Computed values

Crystal  System  Method  Remark  Result
Si(100)-(2×1):H with one H per dimer Si atom  recoil ejection of SiH from the surface, kick 50° from the outward normal at a random open azimuth to the whole SiH group, which has 3 Si-Si bonds to the surface and whose Si lies 1.39 Å below the highest atom, 1.18 nm² cell at 0 K  r²SCAN  this method missed its lab check on differences between elements' cohesive energies  unrelaxed removal energy of neutral SiH (all atoms fixed) 7.10 eV
reconstructed, initially unterminated m-HfO2(001) with 2 Br substituting for each O (2.8 per nm²)  recoil ejection of Br from the surface, Br knocked outward at 0° to the surface normal, no atom higher, 1 Br-Hf bond to the substrate, 1.06 nm² supercell at 0 K  PBEsol on r2SCAN geometries  not checked against measurements  neutral Br removal energy at frozen geometry 5.12 eV
initially bare Ge(100), with buckled dimers (p(2×2)), then modified (added Br: 4.7 per nm²)  recoil ejection of Br from the surface, kick along the outward normal to the Br atom, which has 1 Br-Ge bond to the surface and is outermost, 1.28 nm² cell at 0 K  r²SCAN  this method missed its lab check on differences between elements' cohesive energies  neutral Br removal energy at frozen geometry 3.05 eV
initially bare Al(110), then modified (added F: 4.4 per nm²)  recoil ejection of F from the surface, kick along the outward normal to the F atom, which has 1 F-Al bond to the surface and is outermost, 0.90 nm² cell at 0 K  r2SCAN+rVV10 on r2SCAN geometries  the same calculation in r2SCAN missed its lab check on differences between elements' cohesive energies  neutral F removal energy at frozen geometry 7.06 eV
rearranged form of amorphous SiO2 with free OH, then modified (added HF: 5.5 per nm²)  recoil ejection of OSiF2(OH) from the surface, kick along the outward normal to the group OSiF2(OH) as a whole, which has 1 O-Si bond to the surface and whose O lies 2.54 Å below the highest atom, 1.45 nm² cell at 0 K  HSE06 on r2SCAN geometries  not checked against measurements; a learned potential made the glass  unrelaxed removal energy of neutral OSiF2(OH) (all atoms fixed) 7.45 eV
clean Cu(110) + 11.2 N/nm²  recoil ejection of N from the surface, 0.72 nm² slab at 0 K, outermost N launched along the outward normal, 4 bonds to substrate Cu  PBEsol on r2SCAN geometries  the same calculation in r2SCAN missed its lab check on differences between elements' cohesive energies  neutral N removal energy at frozen geometry 6.31 eV